Calculated properties

K2NiF4-type Cs<sub>2</sub>CdCl<sub>4</sub> in I4/mmm, No. 139, Cl-site S
functional: r2SCAN, against HSE06's band edges
defect donor level below the conduction band edge: 2.82 eV
acceptor ionisation energy (E<sub>A</sub> − E<sub>V</sub>): 2.43 eV
trap depth of the deepest defect level, relative to the nearest band edge: 2.10 eV